DFT results

HISS run on W-on-Ga substitutional defect near the amorphous Al2O3/amorphous InGa3Zn2O8 heterointerface, 0.6 Å into the a-InGa3Zn2O8 from interface 1 (remark: one site in one model; one charge is only metastable; includes a wider rearrangement of the stack; an unsure charge correction) finished: thermodynamic transition level ε(+3/+2) relative to the valence band maximum of amorphous InGa3Zn2O8 = 5.91 eV, thermodynamic transition level ε(+3/+1) relative to the valence band maximum of amorphous InGa3Zn2O8 = 4.89 eV
DFT-r2SCAN run on C_O + H near the interface of amorphous HfO2 on amorphous InGa3Zn2O8, 6.8 Å into the a-InGa3Zn2O8 from interface 2 (remark: one site in one model; a metastable level in HSE06; the glass itself may hold the carrier; includes a wider rearrangement of the stack; an unsure charge correction; the same calculation in HSE06 missed its lab check) finished: thermodynamic transition level ε(+4/+3) relative to the valence band maximum of amorphous InGa3Zn2O8 = 0.99 eV